Simulation summary

r2SCAN gives Ca substituting for Ba in Ba2LaRuO6 (space group R-3) (1 in 6) (remark: not the ground state) a net spin magnetisation per cell of 9 Bohr magnetons and a largest local magnetic moment (spin contribution) of 1.812 Bohr magnetons.

r2SCAN+rVV10 gives a neutral Na vacancy (site 1 of 2) in Na2SrPbCl6 (space group R3) (40-atom cell) a net spin magnetisation per cell of 1 Bohr magnetons and a largest local magnetic moment (spin contribution) of 0.056 Bohr magnetons.

r2SCAN predicts that the V$_\text{O}$[0] defect (site 10 of 12) in PbBi$_3$Fe$_3$TiO$_{12}$ (space group P1) (40 atoms per supercell) (remark: not the ground state) has a net spin magnetisation per cell of 28 Bohr magnetons and a largest local magnetic moment (spin contribution) of 3.794 Bohr magnetons.

LDA gives the S$_\text{F}$ defect (site 3 of 3) in Ge$_2$SnF$_8$ (space group C2/m) (1 in every 24 substituted) a net spin magnetisation per cell of 1 Bohr magnetons and a largest local magnetic moment (spin contribution) of 0.356 Bohr magnetons.

PBEsol gives the H$_\text{i}$[0] defect in KNiAu$_3$C$_6$N$_6$ (space group P312) (34 atoms per supercell) a net spin magnetisation per cell of 3 Bohr magnetons and a largest local magnetic moment (spin contribution) of 1.560 Bohr magnetons.

LDA gives Mg substituting for Nb in rhombohedral KNbO3 (space group R3m) (25% Mg) a net spin magnetisation per cell of 3 Bohr magnetons and a largest local magnetic moment (spin contribution) of 0.455 Bohr magnetons.

PBEsol gives Sr substituting for La (6-fold site) in La3NbO7 (space group C2221) (16.7% Sr) a net spin magnetisation per cell of 1 Bohr magnetons and a largest local magnetic moment (spin contribution) of 0.174 Bohr magnetons.

OFR2 predicts that the H$_\text{i}$[0] defect in CsVF$_3$ (space group Pm-3m) (30 atoms per supercell) has a net spin magnetisation per cell of 0.999 Bohr magnetons and a largest local magnetic moment (spin contribution) of 2.650 Bohr magnetons.

DD-RSH-CAM gives Ga substituting for Zr in BaZrO3 (space group I4/mcm) (1 in 6) (remark: doubtful) a net spin magnetisation per cell of 1 Bohr magnetons.

HISS predicts that the V$_\text{Zn}$[0] defect in ZnCr$_2$Te$_4$ (space group Fd-3m) (28 atoms per supercell) has a net spin magnetisation per cell of 22.75 Bohr magnetons and a largest local magnetic moment (spin contribution) of 3.493 Bohr magnetons.

r2SCAN predicts that Ge substituting for N (site 5 of 6) in BaN6 (space group P21/m) (1 in 48) has a net spin magnetisation per cell of 1 Bohr magnetons and a largest local magnetic moment (spin contribution) of 0.568 Bohr magnetons.

HSE06 predicts that the V$_\text{Ge}$[0] defect (site 1 of 2) in a sheet of ordered Sn$_{0.5}$Ge$_{0.5}$Se (32 atoms per supercell) (remark: doubtful) has a net spin magnetisation per cell of 2 Bohr magnetons.

MS1 gives a neutral Ta vacancy in Ba3SrTa2O9 (space group P63/m) (30-atom cell) (remark: doubtful: the cell, or its vacuum, may be too small for this result) a net spin magnetisation per cell of 1.001 Bohr magnetons and a largest local magnetic moment (spin contribution) of 0.290 Bohr magnetons.

MS-B86bl predicts that the I$_\text{Se}$ defect (site 1 of 3) in ordered RbSbS$_{0.5}$Se$_{1.5}$ (space group P1) (1 in every 12 substituted) has a net spin magnetisation per cell of 1.003 Bohr magnetons and a largest local magnetic moment (spin contribution) of 0.292 Bohr magnetons.

PBEsol+SOC predicts that the Br$_\text{O}$ defect (site 3 of 5) in K$_2$MgH$_4$Cr$_2$O$_{10}$ (space group P-1) (1 in every 20 substituted) has a net spin magnetisation per cell of 1.002 Bohr magnetons, a largest local magnetic moment (spin contribution) of 0.814 Bohr magnetons and a largest orbital moment magnitude on any atom of 0.025 Bohr magnetons.

PBEsol predicts that the I$_\text{Po}$ defect in FrYPo$_2$ (space group P6$_3$/mmc) (doped with 25% iodine) (remark: doubtful) has a net spin magnetisation per cell of 0.444 Bohr magnetons and a largest local magnetic moment (spin contribution) of 0.185 Bohr magnetons.

PBEsol gives the V$_\text{Li}$[0] defect in elpasolite-type K$_2$LiFeF$_6$ (40 atoms per supercell) a net spin magnetisation per cell of 19 Bohr magnetons and a largest local magnetic moment (spin contribution) of 4.029 Bohr magnetons.

r2SCAN predicts that the Nb$_\text{W}$ defect in BaWO$_4$ (barium tungstate) (space group C2/c) (1 in every 4 substituted) has a net spin magnetisation per cell of 1 Bohr magnetons and a largest local magnetic moment (spin contribution) of 0.218 Bohr magnetons.

HISS gives Sn substituting for Al in Ca2MnAlO5 (space group Cm) (1 in 4) a net spin magnetisation per cell of 17 Bohr magnetons and a largest local magnetic moment (spin contribution) of 3.800 Bohr magnetons.

r2SCAN predicts that the In$_\text{Cd}$ defect in ordered Cs$_{0.5}$K$_{0.5}$CdSb (space group P-3m1) (1 in every 8 substituted) (remark: doubtful: the moment doesn't fit the electron count, so bands are partly filled on this k-mesh) has a net spin magnetisation per cell of 0.556 Bohr magnetons and a largest local magnetic moment (spin contribution) of 0.110 Bohr magnetons.

HSE06 predicts that the V$_\text{Ag}$[0] defect in Ca$_4$AuAgN$_2$ (space group Pm) (32 atoms per supercell) (remark: doubtful) has a net spin magnetisation per cell of 0.500 Bohr magnetons and a largest local magnetic moment (spin contribution) of 0.013 Bohr magnetons.

HSE06 predicts that the V$_\text{O}$[0] defect (next to 1 In and 1 Ti) in Ba$_3$Ti$_2$InO$_9$ (space group P-3m1) (30 atoms per supercell) has a net spin magnetisation per cell of 0.000 Bohr magnetons and a largest local magnetic moment (spin contribution) of 0.000 Bohr magnetons.

PBEsol predicts that the Cd$_\text{Na}$ defect in NaSrBO$_3$ (sodium strontium orthoborate) (space group P2$_1$/c) (1 in every 8 substituted) has a net spin magnetisation per cell of 1 Bohr magnetons and a largest local magnetic moment (spin contribution) of 0.188 Bohr magnetons.

r2SCAN gives the C$_\text{Ni}$ defect in Ba$_3$NiO$_4$ (space group R-3c) (1 in every 4 substituted) a net spin magnetisation per cell of 4 Bohr magnetons and a largest local magnetic moment (spin contribution) of 1.132 Bohr magnetons.

r2SCAN+D3(BJ) predicts that Sb substituting for Se (next to 1 La, 3 Na and 2 Y) in Na2LaYSe4 (space group P2/m) (1 in 16) has a net spin magnetisation per cell of 1 Bohr magnetons and a largest local magnetic moment (spin contribution) of 0.480 Bohr magnetons.

PBEsol+SOC predicts that the La$_\text{Gd}$ defect in M-type gadolinium tantalate (1 in every 4 substituted) (remark: doubtful) has a net spin magnetisation per cell of 20.86 Bohr magnetons, a largest local magnetic moment (spin contribution) of 6.744 Bohr magnetons and a largest orbital moment magnitude on any atom of 0.015 Bohr magnetons.

PBEsol gives the N$_\text{O}$ defect (site 1 of 2) in Sc$_2$CoSnO$_6$ (space group R3) (1 in every 24 substituted) (remark: doubtful: two programs disagree under PBEsol) a net spin magnetisation per cell of 13 Bohr magnetons.

LDA predicts that the Ru$_\text{In}$ defect in zinc-blende indium(III) antimonide (space group F-43m) (1 in every 16 substituted) (remark: doubtful: the moment doesn't fit the electron count, so bands are partly filled on this k-mesh) has a net spin magnetisation per cell of 0.749 Bohr magnetons and a largest local magnetic moment (spin contribution) of 0.318 Bohr magnetons.

r2SCAN+rVV10 predicts that the Br$_\text{C}$ defect in AgNCO (space group P2$_1$/m) (1 in every 8 substituted) has a net spin magnetisation per cell of 1 Bohr magnetons and a largest local magnetic moment (spin contribution) of 0.315 Bohr magnetons.

WC predicts that a vanadium-on-chromium substitution in CrPO$_5$ (space group Cc) (1 in every 4 substituted) has a net spin magnetisation per cell of 3 Bohr magnetons and a largest local magnetic moment (spin contribution) of 0.959 Bohr magnetons.

HSE06 predicts that a neutral Sr vacancy (site 1 of 3) in Sr3CaFe4O12 (space group Amm2) (40-atom cell) (remark: doubtful) has a net spin magnetisation per cell of 30.02 Bohr magnetons.

r2SCAN+rVV10 predicts that Mg substituting for In in InAl3PAs3 (space group Pmm2) (1 in 4) (remark: doubtful) has a net spin magnetisation per cell of 0.227 Bohr magnetons and a largest local magnetic moment (spin contribution) of 0.074 Bohr magnetons.